The reaction RuCp2 → Ru(C5H5)* + C5H5* (RuCp2 = bis(cyclopentadienyl)ruthenium) on wz-CoO(0001) with 5.7 bridging OH nm⁻², as a model of the native oxide on cobalt (surface cell area 1.40 nm², p = 10 Pa) was studied in transition-state theory on HSE06-D3(BJ)//r²SCAN+rVV10 (remark: r2SCAN+rVV10 missed its lab check on sticking probabilities; a lower path may exist; the saddle covers only part of the step; with estimated vibrations), where its log10 of the rate constant of the reaction from the adsorbed state in s⁻¹ (250 °C) equals -10.7. Within HSE06 (relaxed in HSE06), N on O's site in amorphous Ga-Zn oxide (Ga:Zn = 2:1) (at an O site originally bonded to Ga at 1.82 Å, Ga at 1.84 Å, Zn at 1.95 Å, Fermi level at the conduction band minimum, against ½N2 and ½O2) (remark: a learned potential made the glass; not checked against measurements, and a related check on crystals missed; one site in one model) is found to have a formation energy (charge +1) of 6.11 eV, a formation energy (charge 0) of 4.60 eV and a formation energy (charge -1) of 3.51 eV. The reaction [C2H3O2]* + AlMe2(OiPr) → Me* + [C2H3O2]AlMe(OiPr)* (AlMe2(OiPr) = isopropoxodimethylaluminium) at a full inhibitor layer of acetic acid (bound by AcOH → C2H3O2* + ½ H2; 6.7 per nm²), less one molecule per cell, on bare Cu(111) surface (supercell area of 1.48 nm²) was studied in rev-vdW-DF2//r²SCAN+rVV10 (remark: not checked against measurements), where its transition-state energy (relative to the separated reactants) equals -0.40 eV, its activation barrier (from the adsorbed state) equals 0.57 eV and its reaction energy (from the separated reactants to the adsorbed products) equals -1.89 eV. Within PBEsol, the Σ11 (113)[1-10] symmetric tilt grain boundary in rock-salt MgO (remark: not checked against measurements) is found to have a grain boundary energy of 2.577 J/m². [Fe(C2H6O7P2)(H2O)4] dissolved in water (octahedral, quintet, ligand bound by 2 phosphoryl O, protonated at alcohol O and phosphoryl O ×2; ligand, in any protonation state: 1-hydroxyethane-1,1-diphosphonate) was studied in ωB97M-V/SMD//B3LYP-D4 with no outer waters, where its HOMO energy equals -8.407 eV, its LUMO energy (may be a diffuse state) equals 0.544 eV, its continuum solvation energy equals -220.2 kJ/mol and its dipole moment equals 16.71 D. Within r²SCAN+rVV10, a lone Co adatom on 3% biaxially compressed Ru(0001) is found to have a distance to the nearest Ru atom (at the easiest hop's saddle) of 2.39 Å, a height above the clean surface's outermost atom (at the easiest hop's saddle) of 1.96 Å, a Bader charge (at the easiest hop's saddle) of 0.27 e and a magnitude of its Hirshfeld spin moment (at the easiest hop's saddle) of 2.18 μB. Within PBE0-D3(BJ)//ωB97X-D3(BJ), the gas-phase abstraction NbI5 + CH3 → NbI4 + CH3I (remark: the same calculation in ωB97M-V missed its lab check on activation energies) is found to have an activation enthalpy at 298 K (from separated reactants, doublet path) of -8.5 kJ/mol. the gas-phase dissociative ionization e⁻ + RuF2(OH) → RuF(OH)⁺ + F + 2 e⁻ was studied in ωB97M-V//ωB97X-D3(BJ) (remark: not checked against measurements; a ground state's spin is unsure), where its thermochemical threshold energy at 0 K equals 12.98 eV. CH3CH2NHCH3 on the (111) surface of iridium was studied in optB88-vdW//rev-vdW-DF2 (remark: the same calculation in rev-vdW-DF2 missed its lab check on binding energies), where its harmonic free energy of adsorption at 10 Pa (200 °C) equals -0.23 eV, its harmonic free energy of adsorption at 10 Pa (300 °C) equals 0.04 eV and its harmonic free energy of adsorption at 10 Pa (400 °C) equals 0.31 eV. Within PBEsol ΔSCF on r²SCAN+rVV10 geometries, a surface Ti atom (bonded to 8 Si, and to F of the adsorbate; 0.1 Å above the adsorbate-free surface's top heavy atom; one of 2 alike) beside reacted hexafluorobutadiene (split into C4F3 (on Si and Ti) and 3 × F (on Ti)) on TiSi2(001) (Strukturbericht C54, clean surface) (θ = 0.64 nm⁻²) (remark: its lab check passed, but had no case like this; the thin slab distorts; the surface is metastable, as it has a lower form; other products may be lower) is found to have a core-level Ti 2p3/2 binding-energy shift (relative to the substrate's own line) of 1.04 eV. gallium oxide in C2/m (β-gallia-type structure, axes b < c < a, β = 104°, in hydrostatic tension) was studied in RPBE (remark: not checked against measurements; in r2SCAN an instability sets in before the peak; the crystal gives way abruptly), where its ideal hydrostatic tensile strength (first peak of the true stress) equals 11.5 GPa and its engineering mean linear strain at the peak stress equals 3.5 %. Within scalar-relativistic CCSD(T), an isolated neutral K–Ba atom pair (lowest-energy state found, zero impact parameter, as a function of c.m. collision energy) (remark: not checked against measurements) is found to have a distance of closest approach (at 1 eV) of 3.069 Å, a distance of closest approach (at 3 eV) of 2.434 Å, a distance of closest approach (at 10 eV) of 1.952 Å, a distance of closest approach (at 30 eV) of 1.569 Å, a distance of closest approach (at 100 eV) of 1.188 Å and a distance of closest approach (at 300 eV) of 0.882 Å. Within rev-vdW-DF2 with HSE06 band edges, an Y_{Cd} center in wurtzite cadmium sulfide in P6_3mc (each chemical potential set to the energy per atom of the pure element) (remark: not checked against measurements) is found to have a formation energy with Fermi level in mid gap of -3.18 eV and a most stable charge with Fermi level in mid gap of 1 e. Within r²SCAN, a Zn atom (neighbours O at 1.91, 1.97, 2.07 and 2.11 Å; nearest metal Ga at 2.85 Å; 5.99 Å from the defect) at an O vacancy (charge +1; the missing O was bonded to 2 Ga and 1 Zn; nearest metals Ga at 1.1 Å, Zn at 2.1 Å, Ga at 2.8 Å, Ga at 3.0 Å and Ga at 3.2 Å) in amorphous InGaZnO4 (a-InGaZnO4) (remark: a learned potential made the glass; this form is never the stable one in HSE06) is found to have a net s spin on the atom (in its PAW sphere) of -0.003 electrons, a net p spin on the atom (in its PAW sphere) of 0.002 electrons and a net d spin on the atom (in its PAW sphere) of 0.014 electrons. Within r²SCAN+rVV10, a single Ru adatom on two layers of pseudomorphic W on Ta(110) (remark: the added element's arrangement is assumed) is found to have a distance to the nearest W atom (at the easiest hop's saddle) of 2.35 Å, a height above the clean surface's outermost atom (at the easiest hop's saddle) of 1.80 Å, a Bader charge (at the easiest hop's saddle) of -0.56 e and a magnitude of its Hirshfeld spin moment (at the easiest hop's saddle) of 0.53 μB. Within r²SCAN, one additional O atom incorporated in an amorphous Ta50Si20N30 matrix (mean of the per-cell values) (remark: not checked against measurements; the glass itself settled at a site, which makes this unsure; a learned potential made the glass) is found to have a zero-point correction to the solution energy at the most stable site (from triplet O2 gas) of 0.03 eV and a zero-point correction to the activation energy of diffusion of -0.01 eV. Within r²SCAN, an In atom (bonded to 5 O and 1 H; to 6 O without the defect; 1.90 Å from the defect) at an O vacancy holding one H (charge +1; as H on metal; the missing O was bonded to 2 In and 1 Ga; nearest metals In at 2.0 Å, In at 2.2 Å, Ga at 2.9 Å, In at 3.3 Å and In at 3.9 Å) in non-crystalline In–Ga–Zn oxide with [In]:[Ga]:[Zn] = 4:1:1 (remark: such values missed their lab check, which had only other elements; a learned potential made the glass; includes a lasting rearrangement of the glass) is found to have a quadrupole coupling C_Q of ¹¹⁵In of -159 MHz and a field-gradient asymmetry η of 0.77. F trapped at a vacancy of N in TaN in P-62m (F next to 5 Ta, including the vacancy's formation, F taken from F2 gas, removed N referred to the pure element) was studied in PBEsol on rescaled r²SCAN geometries (remark: not checked against measurements), where its solution energy (without zero-point energy) equals 2.58 eV and its solution energy (with zero-point energy from r2SCAN) equals 2.60 eV. A surface Ru atom (bonded to H, 6 Al and 4 Ru; level with the adsorbate-free surface's top heavy atom) beside intact adsorbed Ru(EtCp)2 on RuAl(110) (clean surface) (θ = 1.00 nm⁻²) was studied in r²SCAN+rVV10 (remark: partly dissociated, with a bond stretched by over 18%; at best metastable, as a reacted form is lower), where its bond length Ru-H equals 1.90 Å, its shortest bond length Ru-Al equals 2.51 Å, its longest bond length Ru-Al equals 2.65 Å, its shortest bond length Ru-Ru equals 2.98 Å and its longest bond length Ru-Ru equals 3.01 Å. F hopping between interstitial positions in platinum dialuminide in Fm-3m was studied in RPBE on rescaled r²SCAN geometries (remark: not checked against measurements; a lower, broken-up form of the interstitial isn't counted; one hop wasn't confirmed by a DFT saddle, so a barrier may be higher; in at least one functional the barrier is too small to resolve), where its migration barrier for diffusion in three dimensions (without zero-point energy) equals 0.13 eV and its migration barrier for diffusion in three dimensions (with zero-point energy from r2SCAN) equals 0.10 eV. Within rev-vdW-DF2//r²SCAN+rVV10, ZnEt2 adsorbed on Ge(100)-(2×1), with one H on each dimer atom (intact molecule, surface coverage 0.78 nm^-2) (remark: not checked against measurements; at best metastable, as a reacted form is lower in r2SCAN+rVV10) is found to have an adsorption energy (negative if bound) of -0.46 eV. Sc on Al's site in wurtzite AlN in P63mc (neutral, 1e20 defects/cm³, averaged over directions) was studied in HSE06 (partly with r²SCAN force constants) + T-matrix and Boltzmann transport (remark: the same calculation in r2SCAN missed its lab check), where its reduction of the lattice thermal conductivity at 300 K equals 41 % and its added thermal resistivity at 300 K equals 2.1 m K/kW. Within r²SCAN+rVV10, the reaction GeH2(g) + H* → GeH3* (insertion in a surface bond) at a surface Si atom on (111)-oriented Si surface capped with H atoms (simulation cell of area 1.15 nm²) (remark: its k-points omit Γ, so the gap may be too wide) is found to have a highest occupied level of the slab (before the step, relative to vacuum) of -5.00 eV and a lowest unoccupied level of the slab (before the step, relative to vacuum) of -3.74 eV. The reaction Sc* + 3 F* + 3 HBr(g) → Sc vacancy + ScBr3(g) + 3 HF(g) at a top Sc atom (originally bonded to 5 F) on fivefold-coordinated site on ScF3(100) (cell area 1.62 nm²) was studied in RPBE//r²SCAN+rVV10 (remark: r2SCAN+rVV10 missed its lab check on which materials etch; the vacancy's form may be peculiar to r2SCAN+rVV10), where its overall reaction energy per atom removed equals 5.08 eV.